Simulation summary

compound; space group; functional; result
CsWO2(AsO4); Fddd; r²SCAN; electronic dielectric permittivity εel (r2SCAN meta-GGA) 3.14
Cd2ScSbO6; #148; HSE06; calculated band gap 3.68 eV